Computed values

At the r²SCAN level, rhombohedral WCo [R3̄m] shows a nearest neighbours (Co–Co) of 2.34 Å, a nearest neighbours (W–Co) of 2.46 Å and a nearest neighbours (W–W) of 2.52 Å.
At the r²SCAN level, monoclinic CoFeS₄ [P2/m] shows a nearest neighbours (S–S) of 2.12 Å, a nearest neighbours (Fe–S) of 2.24 Å and a nearest neighbours (Co–S) of 2.26 Å.
At the r²SCAN level, hexagonal LaHfSn₃ [P6₃/mmc] shows a nearest neighbours (Hf–Sn) of 2.87 Å and a nearest neighbours (La–Sn) of 3.54 Å.
At the r²SCAN level, Na2PuS3 [C2/m] shows a nearest neighbours (Pu–S) of 2.69 Å and a nearest neighbours (Na–S) of 2.80 Å.
According to r²SCAN, MoPd12Al3 [P4/mmm] has a nearest neighbours (Pd–Al) of 2.65 Å, a nearest neighbours (Mo–Pd) of 2.73 Å and a nearest neighbours (Pd–Pd) of 2.73 Å.
According to r²SCAN, GaCr3HfSe8 [R3m] has a nearest neighbours (Ga–Se) of 2.44 Å, a nearest neighbours (Cr–Se) of 2.48 Å and a nearest neighbours (Hf–Se) of 2.54 Å.
At the r2SCAN+rVV10 level, orthorhombic TlNiUTe₃ [Cmcm] shows a nearest neighbours (Ni–Te) of 2.58 Å, a nearest neighbours (U–Te) of 3.00 Å and a nearest neighbours (Tl–Te) of 3.40 Å.
According to r²SCAN, CaAcAsH2 [Cmcm] has a nearest neighbours (Ca–H) of 2.30 Å, a nearest neighbours (Ac–H) of 2.58 Å and a nearest neighbours (Ca–As) of 2.95 Å.
At the r²SCAN level, rhombohedral LaMgPd₄Ga₂ [R3̄m] shows a nearest neighbours (Mg–Pd) of 2.56 Å, a nearest neighbours (Pd–Ga) of 2.60 Å and a nearest neighbours (La–Pd) of 3.11 Å.
At the r2SCAN+rVV10 level, monoclinic C₁₄H₁₁Cl₂N [P2₁] shows a nearest neighbours (C–H) of 1.08 Å, a nearest neighbours (C–N) of 1.28 Å, a nearest neighbours (C–C) of 1.38 Å and a nearest neighbours (C–Cl) of 1.73 Å.
According to r2SCAN+rVV10, tetragonal Ca(PF₆)₂ [P4̄m2] has a nearest neighbours (P–F) of 1.55 Å and a nearest neighbours (Ca–F) of 2.51 Å.
At the r²SCAN level, Mn2Ti3S8 [C2/m] shows a nearest neighbours (Ti–S) of 2.36 Å and a nearest neighbours (Mn–S) of 2.39 Å.
According to r²SCAN, RbH3 [R3m] has a nearest neighbours (H–H) of 0.76 Å and a nearest neighbours (Rb–H) of 2.88 Å.
According to r²SCAN, orthorhombic Gd₃Co [Pnma] has a nearest neighbours (Gd–Co) of 2.70 Å.
At the r²SCAN level, La2Pt4Ga3Si [P-4m2] shows a nearest neighbours (Pt–Ga) of 2.50 Å, a nearest neighbours (Pt–Si) of 2.50 Å and a nearest neighbours (La–Ga) of 3.29 Å.
According to r2SCAN+rVV10, trigonal RbLiNbCl₆ [P3̄1c] has a nearest neighbours (Nb–Cl) of 2.43 Å, a nearest neighbours (Li–Cl) of 2.52 Å and a nearest neighbours (Rb–Cl) of 3.24 Å.